Computed values

Formula & Space group & Case & Theory & Result & lab value \\
\hline
Ga2 O4 Sn1 & Ama2 & +2.25% shear, axes [001] and [100] & DFT (LDA) & calculated direct band gap 2.989 eV & - \\
In2GaAlS6 & Cm & +1% biaxial strain in the (010) plane & HSE06@PBE & calculated direct band gap 2.557 eV & - \\
Al1 Li1 Se2 & R3m & - & LAK & electron effective mass 0.22 m_e & - \\
Al3 As2 P1 & P3m1 & -2.4% (0001) biaxial strain & DFT-PBEsol & volume 21 A^3/atom & - \\
As2 Ga3 In3 N4 & P3m1 & [0001] axis strained uniaxially by +0.75% & DFT-PBEsol & a 3.553 Å; cell length c 18.55 Å; theoretical density 6.216 g/cc; mean nearest-neighbor separation 2.158 Å; distance from indium to the closest atom in its first coordination shell 2.131 Å; maximum first-shell bond length around indium 2.203 Å & - \\
Fe1 Sc1 Si3 & Cmmm & - & DFT-PBE & largest atomic spin magnetic moment 0.000 μ_B & - \\
GaBP2 & P3m1 & +2% uniaxial strain along [0001] & PET-MAD-S 1.6 (machine-learned potential) & lowest optical phonon frequency at Γ (imaginary shown as negative) 139.1 cm-1 & - \\
Ge1 Hf1 N8 Si4 & I-4 & -1.5% (001) biaxial strain & PET-MAD-S 1.6 (machine-learned potential) & volume 11 A^3/atom & - \\
ordered In$_{0.5}$Ga$_{0.5}$S & P-6m2 & - & r2SCAN+rVV10 & volume 24 A^3/atom & - \\
Al2 Ga3 In1 N3 P3 & P31m & - & DFT-PBE & volume 16 A^3/atom & - \\
zinc-blende InP & F-43m & - & r2SCAN+rVV10 & reciprocal of the direction-averaged inverse hole effective mass 0.171 m_e & hole mass = 0.4 m_e (298 K) \\
Co4 Dy1 Fe1 & P-6m2 & +0.5% (0001) biaxial strain & DFT-PBEsol & a 4.847 Å; cell length c 3.898 Å; theoretical density 9.508 g/cc; mean nearest-neighbor separation 2.463 Å; distance from cobalt to the closest atom in its first coordination shell 2.394 Å; maximum first-shell bond length around cobalt 2.440 Å & - \\
rock-salt PbSe & Fm-3m & [111] axis strained uniaxially by -2% & GW (G0W0@PBE) & calculated band gap E$_{g}$ 0.4 eV & unstrained PbSe (halite, Fm-3m): band gap = 0.26 eV (298 K) \\
Fe2 Ni1 Sn1 & Ama2 & - & PET-OMat-S (machine-learned potential) & volume 14 A^3/atom & - \\
defect chalcopyrite HgGa$_{2}$S$_{4}$ & - & [001] axis strained uniaxially by -1% & DFT-PBEsol & reciprocal of the direction-averaged inverse hole effective mass 0.375 m_e; energy relative to the unstrained structure 0.258 meV/atom; σ$_{uniaxial}$ (tensile > 0) -0.332 GPa & - \\
In1 N4 Sc1 Y2 & C2/m & - & DFT (LDA) & electron effective mass 0.37 m_e & - \\